compound, system, method, ballistic conductance per area (across the (001) plane) [×10¹⁵ S/m²], ballistic conductance per area (across the (110) plane) [×10¹⁵ S/m²], ballistic conductance per area (across the (111) plane) [×10¹⁵ S/m²]
B2 LuMg, r2SCAN structure, DFT-r2SCAN, 0.656, 0.707, 0.685